Computed values

1. amorphous InZnO_x (In/Zn = 1/2), H atom (neighbours Zn at 1.64 Å (which has 3 O), Zn at 1.73 Å (3 O); nearest O at 2.56 and 2.69 Å) at an O vacancy with one H 3.9 Å away (charge -1; as H on metal; the missing O was bonded to 1 In and 3 Zn; the metals nearest to the vacant site are In at 1.7 Å, Zn at 1.8 Å, In at 2.4 Å, In at 2.5 Å and Zn at 3.2 Å): r2SCAN (remark: such values missed their lab check, which had only other elements; a learned potential made the glass; it may ionize in a larger cell; metals trap two of the electrons, and in HSE06 such forms are almost never as stable as charge +1; includes a lasting rearrangement of the glass; the sign means little, as η is near 1) C_Q(²H) 0.043 MHz, quadrupole asymmetry parameter η 0.93
2. amorphous Ga-Zn oxide (Ga:Zn = 1:1), O atom (bonded to 2 Ga and 2 Zn; 3.34 Å from the defect) at an O vacancy holding one H (charge +1; as H on metal; the missing O was bonded to 2 Ga and 1 Zn; nearest metals Zn at 1.9 Å, Ga at 2.0 Å, Ga at 3.1 Å, Zn at 3.3 Å and Zn at 3.5 Å): HSE06 on r2SCAN geometries (remark: such values missed their lab check; a learned potential made the glass; the sign means little, as η is near 1) electric quadrupole coupling constant C_Q of the O-17 nucleus -2.68 MHz
3. elementary reaction TiI₄(ads) + SiI₃(ads) → TiI₃(ads) + SiI₄(ads) on the Si/Ti-terminated (131) surface of C54-TiSi₂ in the a < b < c setting: harmonic transition-state theory on optB88-vdW//rev-vdW-DF2 (remark: the same calculation in rev-vdW-DF2 missed its lab check on barriers; only an estimate, as no saddle converged; a reactant or product has no intact minimum) log10 of the site-normalized forward rate constant in s⁻¹ at unit coverages, 200 °C 0.9, log10 of the site-normalized forward rate constant in s⁻¹ at unit coverages, 300 °C 2.9, log10 of the site-normalized forward rate constant in s⁻¹ at unit coverages, 400 °C 4.4
4. Hf₀.₅Zr₀.₅O₂ (polar orthorhombic, No. 29) doped with La on 3.12% of cation sites and H on 1.56% of anion sites, zero stress, single Zr₁₆Hf₁₅LaO₆₃H SQS cell, homogeneous polarization switching with polar and spacer layers interchanged: r2SCAN+rVV10 mean anion displacement between the two polarization states, relative to the cations 0.564 Å, effective charge per anion over the polarisation reversal path -1.94 e
5. a-InGaZnO (In:Ga:Zn = 1:1:2), Zn atom (bonded to 4 O at 1.91 to 2.01 Å), melt-quench model no. 8, without defects: r2SCAN with semicore states (remark: such values missed their lab check; a learned potential made the glass) ⁶⁷Zn NQCC (C_Q) 45.1 MHz
6. a bilayer of GaSe-type GaInS2 (S-Ga-In-S from the bottom) on SnSe2 in AbC AccA stacking, sites lettered from the bottom, anions in capitals, strained to a common lattice: rev-vdW-DF2 with spin-orbit coupling (remark: not checked against measurements) Γ-point valence band edge referenced to the upper vacuum level -6.188 eV, contribution of layer 1 from the bottom to the valence band maximum 100 %, contribution of layer 2 from the bottom to the valence band maximum 0.00 %, conduction band edge at M with respect to the vacuum level above the slab -5.617 eV, CBM weight on layer 1 from the bottom 96 %, CBM weight on layer 2 from the bottom 4 %
7. Pd transport along the (11-22)/[1-100] symmetric tilt grain boundary in hexagonal close-packed Ru: RPBE (remark: the same calculation in r2SCAN missed its lab check) migration barrier of the Pd_Ru–V_Ru complex in the [1-100] direction 2.02 eV, migration barrier of the Pd_Ru–V_Ru complex in the [11-2-3] direction 1.30 eV
8. Ga7AlAs8 [F-43m], H on As's site, an ordered alloy, on the 16e site with 4 Ga neighbours at a mean 2.46 Å, in the growth that favours it most, with chemical potentials relative to the elements of -0.71 eV for H and -0.9 eV for As: r2SCAN with HSE06 band edges (remark: not checked against measurements) energy of defect formation with the Fermi level at the gap centre 3.15 eV